Calculated properties

crystal, symmetry, functional, result, observed
potassium cobalt sulfide (KCo2S3), "Cmcm, no. 63", DFT-r2SCAN, crystallographic density Dx 3.16 g/cc; E_coh 3.89 eV atom⁻¹; N(EF) 0.191 per eV per atom, -
IrTeCl, C2/m, r2SCAN+rVV10, crystallographic density Dx 8.32 g/cc; energy above the convex hull of competing phases 58 meV/atom; E_coh 4.26 eV atom⁻¹, -
YTa2Os3, P4mm, DFT-r2SCAN, crystallographic density Dx 16.25 g/cc; energy above the convex hull of competing phases 24 meV/atom; E_coh 7.75 eV atom⁻¹; N(EF) 0.53 per eV per atom, -
palladium copper germanide (Pd2CuGe), "Fm-3m, no. 225", DFT-r2SCAN, crystallographic density Dx 10.44 g/cc; energy above the convex hull of competing phases 95 meV/atom; E_coh 4.29 eV atom⁻¹; N(EF) 0.40 per eV per atom, -
cryolite-type Na3YCl6, P21/c, DFT-PBE, crystallographic density Dx 2.34 g/cc; energy above the convex hull of competing phases 0 meV/atom; E_coh 3.65 eV atom⁻¹, -
MoPt2-type VPt2, "Immm, no. 71", DFT-r2SCAN, crystallographic density Dx 16.95 g/cc; N(EF) 0.65 per eV per atom, -
Mn-In-Bi compound MnInBi2, "I-42d, no. 122", DFT-r2SCAN, crystallographic density Dx 6.91 g/cc; energy above the convex hull of competing phases 171 meV/atom; E_coh 2.44 eV atom⁻¹; N(EF) 0.28 per eV per atom, -
Ca-La-Mg-Al compound CaLa2MgAl2, "C2/m, no. 12", DFT-r2SCAN, crystallographic density Dx 3.92 g/cc; energy above the convex hull of competing phases 65 meV/atom; E_coh 3.42 eV atom⁻¹; N(EF) 0.77 per eV per atom, -
barium cobalt oxide (Ba3Co2O6), "I4/mmm, no. 139", r2SCAN+U, crystallographic density Dx 6.06 g/cc, -
CuMnO2, C2/m, r2SCAN+U, crystallographic density Dx 5.40 g/cc; energy above the convex hull of competing phases -26 meV/atom, density = 5.34 g/cm³ (crednerite)
Mg4Rh7As6, Im-3m, DFT-r2SCAN, crystallographic density Dx 7.96 g/cc; energy above the convex hull of competing phases -72 meV/atom; E_coh 4.36 eV atom⁻¹; N(EF) 0.33 per eV per atom, -
lead mercury bromide (Pb3HgBr6), "P21/m, no. 11", DFT-r2SCAN, crystallographic density Dx 6.47 g/cc; energy above the convex hull of competing phases 34 meV/atom; E_coh 2.62 eV atom⁻¹, -